Simulation summary

Crystal	Case	Method	Remark	Si 2p core-level shift relative to the mean binding energy inside defect-free Si [eV]
SiO2 layer on the (110) surface of silicon	Si atom (bonded to 1 O at 1.66 Å and 3 Si at 2.32 to 2.35 Å; 4.9 Å from the defect's centre; 1.1 Å into the Si from the interface) at interstitial H (charge -1; 0.3 Å into the Si from the interface) in a stack	r2SCAN ΔSCF on HSE06 geometries	atoms' shifts narrowly missed their lab check; one small model of the interface; the frozen core made Si's shifts 12% too large in test molecules	0.43